r²SCAN+rVV10//rev-vdW-DF2 run on the reaction Ir(EtCp)(CO)2* → Ir(cyclo[C(CHCH3)CHCHCHCH])(CO)2* + H* on Ir(111) (remark: the same calculation in rev-vdW-DF2 missed its lab check) finished: activation energy from the adsorbed reactant = 0.61 eV, apparent activation energy relative to the gas-phase reactant = -3.60 eV
r²SCAN-D4//ωB97X-D3(BJ) run on the gas-phase dissociative electron attachment e⁻ + SeI3 → SeI2 + I⁻ (remark: not checked against measurements) finished: thermodynamic threshold (T = 0 K) = -2.29 eV
ωB97M-V//r²SCAN+rVV10 run on benzaldehyde adsorbed on Si(100)-(2×1), with one Cl on each dimer atom, coverage 0.85 per nm², reacted: its O on 1 Si, 1 of its C on 1 Si, inserted into a surface bond, and in the surface 1 Si-Si bond opened (remark: not checked against measurements; other products may be lower) finished: adsorption energy of the reacted state relative to the gas-phase molecule (negative if exothermic) = -1.25 eV
PBEsol run on tin at the Σ5 (310)[001] symmetric tilt grain boundary in fcc rhodium, solute coverage of one atom per 0.91 nm² (remark: only its sign in r2SCAN was checked against measurements) finished: effect of solute on work of separation, per solute atom, Rice-Wang (positive = cohesion-enhancing, negative = embrittling), without solute rearrangement to other surface sites = -0.88 eV
PBE0-D3(BJ) run on gaseous AlMe3(NHMe2) finished: permanent electric dipole moment = 4.81 D, E_HOMO = -6.75 eV, computed E_LUMO − E_HOMO = 6.23 eV, ZPE = 531.3 kJ mol⁻¹, S° at T = 298 K = 454 J/(mol K), harmonic vibrational frequency of the most intense IR band = 727 1/cm
r²SCAN run on amorphous In-Ga-Zn oxide (In:Ga:Zn = 10:1:1), In atom (with a share of the trapped electrons; neighbours O at 2.05, 2.15 and 2.28 Å; nearest metal In at 2.88 Å; 1.3 Å from the defect) at an O vacancy (charge 0; the missing O was bonded to 3 In; nearest metals In at 1.3 Å, In at 1.9 Å, In at 2.5 Å, In at 3.6 Å and In at 3.6 Å) (remark: such values missed their lab check, which had only other elements; a learned potential made the glass; includes a lasting rearrangement of the glass) finished: C_Q(¹¹⁵In) = 301 MHz, EFG asymmetry parameter η = 0.37
r²SCAN run on GaP, H(i) defect finished: Q_Bader(H), q = +1 = -0.57 e, Q_Bader(H), q = -1 = -0.49 e
rev-vdW-DF2 run on Si-terminated TiSi(210) (unit cell with b < c < a) with an adsorbed layer of C6H6, 0.97 nm² surface supercell (remark: not checked against measurements) finished: average chemisorption or physisorption energy per adsorbate at 1.0 per nm², negative if bound = -0.65 eV, average chemisorption or physisorption energy per adsorbate at 2.1 per nm², negative if bound = -0.65 eV, average chemisorption or physisorption energy per adsorbate at 3.1 per nm², negative if bound = -0.62 eV, average chemisorption or physisorption energy per adsorbate at 4.1 per nm², negative if bound = -0.62 eV
r²SCAN+rVV10 run on AlMe3 adsorbed on GaN(10-10), with one OH on each top Ga and one H on each top N, adsorbed without dissociation, 1.01/nm² finished: net charge of the adsorbed species by Bader partitioning = 0.02 e, E_vac(after adsorption) − E_vac(before adsorption) = 0.71 eV
ωB97M-V//r²SCAN+rVV10 run on clean GaN(0001)-2×2 with Ga adatoms, strained by −3.0% in its plane, neutral Al atom on Ga's site, surface cell area 0.99 nm² (remark: r2SCAN+rVV10 missed its lab check) finished: segregation energy from the fifth atomic layer to an adatom's place (negative if favourable) = 2.41 eV, segregation energy from the fifth atomic layer to the top atomic layer (a site that bears an adatom) (negative if favourable) = 0.62 eV, segregation energy from the fifth atomic layer to the top atomic layer (a threefold site) (negative if favourable) = 0.35 eV, total-energy difference E_3 − E_5 for segregation from the fifth to the third atomic layer = -0.09 eV
CCSD(T)//PBE0-D3(BJ) run on gas-phase reaction MnCp(CO)3 → MnCp(CO)2 + CO (remark: a ground state's spin is unsure) finished: BDE_298 = 227.0 kJ mol⁻¹
r²SCAN + SOC + Boltzmann transport with a constant mean free path run on MoNiP8 (space group P-31c), r2SCAN structure (remark: the same calculation in r2SCAN missed its lab check; the mean Hall coefficient's sign depends on the scattering that is assumed) finished: ordinary R_H at 295 K (H ∥ a, low-field limit, negative if electron-like) = 8.13 ×10⁻¹⁰ m³/C, weak-field ordinary Hall constant at 295 K for a c-axis field (positive if hole-like) = 17.5 ×10⁻¹⁰ m³/C, low-field ordinary Hall constant at 295 K, averaged over field directions (positive if hole-like) = 11.3 ×10⁻¹⁰ m³/C
HSE06 on r²SCAN+rVV10 geometries run on rs-AlN with 4.17 cation% Zn and 4.17 cation% Si, fully relaxed, single Al44Zn2Si2N48 SQS (remark: not checked against measurements) finished: valence band top measured from that of the wurtzite phase, using anion alignment = 0.67 eV, conduction band edge position relative to the wurtzite conduction band edge, aligned at the anions = 0.66 eV
r²SCAN+rVV10 run on clean platinum (111) surface, reaction Mo(NtBu)2(NMe2)2 → Mo(NtBu)2(NMe2)* + NMe2* (Mo(NtBu)2(NMe2)2 = bis(tert-butylimido)bis(dimethylamido)molybdenum), 1.07 nm² surface unit cell (remark: its electronic state is in doubt; the saddle may be that of another motion) finished: Bader charge of the reacting Mo atom at the transition state = 2.01 e, Bader charge of the reacting N atom at the transition state = -0.95 e
rev-vdW-DF2 run on N2H4(a) → 2 NH2(a) over Ru(0001) finished: transition-state N–N bond length for the bond being broken = 1.89 Å, magnitude of the TS imaginary frequency with the slab atoms held fixed = 391 1/cm, net charge on the adsorbate at the saddle point (Bader partitioning) = -0.11 e, change in forward activation energy on including zero-point energy = -0.10 eV
HSE06 run on amorphous oxide of gallium and zinc, metal atomic ratio 5:1 (remark: a learned potential made the glass) finished: Ga-projected weight of the lowest unoccupied molecular orbital (LUMO) = 39 %, Zn-projected weight of the lowest unoccupied molecular orbital (LUMO) = 9 %, O-projected weight of the lowest unoccupied molecular orbital (LUMO) = 53 %
HSE06//r²SCAN+rVV10 run on structurally rearranged OH-functionalized amorphous InGaZnO4 surface following OH-to-Br ligand exchange at 0.9 nm⁻², surface unit cell of 1.16 nm² (remark: one patch of a glass that a learned potential made) finished: HOMO level of the slab's upper half relative to vacuum = -7.75 eV, CBM of the slab's upper half vs. vacuum = -4.43 eV
RPBE on r²SCAN geometries run on AlTiN2 (space group #141), interstitial Si diffusion, ordered phase of the alloy (remark: not checked against measurements; a lower, disordered structure isn't counted) finished: migration energy along [100] = 1.20 eV, activation energy for migration in three dimensions = 1.25 eV, E_sol of Si at the highest saddle point (μ_Si = E_bulk) = 9.79 eV
LC-ωPBE-D3(BJ)/SMD//B3LYP-D4 run on the aqueous cleavage of the Ge-Ge bond of Ge(GeH3)2(OH)-GeH3 (a cluster model of germanium) by OH⁻, 3 further explicit waters, etchant at 1 mol/L, associative path (remark: this method missed its lab check; the change with temperature is unreliable; ωB97M-V's barriers for Ge and SiGe are far above those from measured etch rates) finished: per-bond log10 TST rate (rate in s⁻¹) for 1 M etchant at T = 80 °C = -2.6
HSE06 run on alpha-quartz SiO2, B(Si) defect (remark: a lower state may be missing; the carriers may be the host's own; a charge may not be stable; the host's gap may be too narrow; not checked against measurements) finished: transition level (0/+3) above E_v = 0.74 eV, transition level (0/+3) below E_c = 7.08 eV
PBEsol + Boltzmann transport run on bcc Mo(110) with a single Cl adatom per supercell, surface cell area 112 Å² (remark: the same calculation in r2SCAN missed its lab check) finished: 1 - p (0 for a specular surface) = 0.288, resistivity increase due to surface scattering times film thickness, per surface, for thick films, averaged over the direction of current flow = 2.95 μΩ cm nm, (ρ − ρ_bulk)·d per surface of a thick film, current parallel to [001] = 3.16 μΩ cm nm, (ρ − ρ_bulk)·d per surface of a thick film, current parallel to [1-10] = 2.75 μΩ cm nm, cross section for diffuse scattering per defect = 20.2 Å², surface-defect resistivity increase times thickness, referred to the clean surface, per 1 nm⁻² of defects = 2.07 μΩ cm nm
transition-state theory on HSE06-D3(BJ)//r²SCAN+rVV10 run on amorphous HfO2 film surface with an areal OH density of 6.7/nm², (cyclopentadienyl)tris(dimethylamido)hafnium adsorbed on a full inhibitor layer of trimethoxy(propyl)silane (bound by Si(nPr)(OMe)3 + H* → SiC5H13O2* + CH4O; 2.5 per nm²), less one molecule per cell,, 1.19 nm² periodic slab, gas held at 10 Pa (remark: not checked against measurements; one patch of a glass that a learned potential made; with estimated vibrations) finished: log10(θ) at adsorption-desorption equilibrium for the intact molecule, 250 °C, reactions ignored = -5.2
ωB97M-V with measured sublimation enthalpies and rev-vdW-DF2's formation energy of the solid run on heterogeneous reaction Ni(PF3)4(gas) + SiH2Cl2(gas) → NiSi(solid) + 4 PF3(gas) + 2 HCl(gas) (remark: this method missed its lab check) finished: ΔH_rxn(298 K) = 1.44 eV
ωB97M-V/C-PCM//B3LYP-D4 run on aqueous Ga-O scission with F⁻ as the etching species (Ga(OH)F(H2O)-OGa(OH)2(H2O) cluster for Ga2O3), 1 M etchant, 3 more waters treated explicitly, bond from the metal to the incoming group forms first (remark: this method missed its lab check; the change with temperature is unreliable; the metal has fewer neighbors than in many solids, so may react far more easily than its film; the metal may hold too few waters; ωB97M-V's barriers on metals are below measured ones; forms with a further bridge, which can be much lower, were left out) finished: per-bond log10 TST rate (rate in s⁻¹) for 1 M etchant at T = 80 °C = 9.9
r²SCAN run on interstitial N at the Σ3 (112)[1-10] symmetric tilt grain boundary in CsCl-type RhAl, one solute atom per 0.87 nm² (remark: not checked against measurements) finished: segregation energy at the most stable site, relative to an interstitial site in bulk RhAl (negative = favourable) = -2.07 eV
PBEsol + Boltzmann transport with a constant mean free path run on PbCdLi2 (space group #225), r2SCAN-relaxed structure (remark: the same calculation in r2SCAN missed its lab check; the mean Hall coefficient's sign depends on the scattering that is assumed) finished: normal Hall coefficient at 295 K (low field, negative for n-type conduction) = 0.629 ×10⁻¹⁰ m³/C
rev-vdW-DF2 on r²SCAN+rVV10 geometries run on one Ag atom on free-standing pristine monolayer 1T-SnS2 (remark: the same calculation in r2SCAN+rVV10 missed its lab check) finished: binding energy at the most stable site, relative to the free atom (positive = bound) = 1.58 eV, transition-state energy for penetration relative to the free atom = 0.94 eV
LAK on r²SCAN geometries run on amorphous In-Ga oxide (In:Ga = 3:1), In atom (neighbours O at 2.05, 2.15, 2.19, 2.19, 2.35 and 2.64 Å; nearest metal Ga at 3.04 Å; 3.16 Å from the defect) at interstitial H (charge +1; as a hydroxyl; nearest metals In at 2.5 Å, In at 2.7 Å, In at 2.7 Å, Ga at 2.8 Å and Ga at 2.9 Å) (remark: such values missed their lab check, which had only other elements; a learned potential made the glass; includes a lasting rearrangement of the glass) finished: C_Q(¹¹⁵In) = 326 MHz, EFG asymmetry parameter η = 0.70
r²SCAN run on 4H-SiC, Si(i) defect, 4H polytype, charge 0, Cs symmetry, local vibrational mode: the 4th highest of 4 found about its light atoms, mostly of atoms other than the defect's Si, in a phonon gap (remark: its lab check passed, but had no case like this; further local modes may be missing) finished: wave number within the harmonic approximation = 682 1/cm, harmonic frequency with the defect's ²⁸Si replaced by ³⁰Si = 681 1/cm
RPBE run on GaAs (space group #216), strained along the (100) plane normal, no lateral cell relaxation (remark: not checked against measurements) finished: theoretical strength in uniaxial strain, taken at the first true-stress peak = 15.2 GPa, critical engineering strain ε_c at peak tensile stress = 33 %
r²SCAN run on non-crystalline In-Zn oxide of metal composition In:Zn = 1:5, 12 O atoms (those within 4 Å of the defect) at an O vacancy holding one H (charge +1; as H on metal; the missing O was bonded to 1 In and 4 Zn; nearest metals Zn at 1.8 Å, Zn at 2.2 Å, In at 2.2 Å, Zn at 2.6 Å and Zn at 2.7 Å) (remark: not checked against measurements; a learned potential made the glass; without the cell's charged background, about 0.2 eV higher per unit of positive charge) finished: initial-state contribution to the mean oxygen 1s binding-energy shift from the same atoms in the absence of the defect = -0.12 eV
DLPNO-CCSD(T)/CBS//B3LYP-D4 plus ωB97M-V/SMD solvation with no outer waters and a literature proton hydration energy run on acid dissociation [VOCl(OH)(H2O)3]⁺ ⇌ [VO2Cl(H2O)3] + H⁺ in water (remark: the same calculation in ωB97M-V/SMD missed its lab check; the method's mean absolute error on like measurements is 4.4 log units) finished: acid ionization constant (pK_a) at 25 °C = -9.9